First-principles data

Compound, Space group, Case, Method, Remark, Result
monoclinic ZrO2, P21/c, "vanadium (V, which isn't a vacancy) on Zr's site, net spin 2 μB at charge -1 and 3 μB at charge -2", HSE06, the host also self-traps holes; such values missed their lab check, photoluminescence linewidth at 0 K for recombination of a valence-band hole with the defect in charge state -2 0.53 eV
4H-silicon carbide, -, "H_i–O_i complex, net spin moment: 1 μB for charge 0, 0 μB for charge -1, metastable defect configuration for charge 0", DD-r²SCAN, one charge is never the lowest (negative U); such values missed their lab check, emission FWHM at 0 K for electron capture in charge state 0 0.64 eV
diamond cubic Si, Fd-3m, "Bi on Si's site next to interstitial N, net spin 1 μB at charge +1 and 0 μB at charge 0", DD-r²SCAN, such values missed their lab check, emission FWHM at 0 K for electron capture in charge state +1 0.15 eV
rutile titanium dioxide, -, "Re_Ti defect, net spin moment: 2 μB for charge +1, 3 μB for charge 0, metastable defect configuration for charge +1", r²SCAN, depends on the cell's size; the host also self-traps holes; such values missed their lab check, photoluminescence linewidth at 0 K for recombination of a valence-band hole with the defect in charge state 0 0.44 eV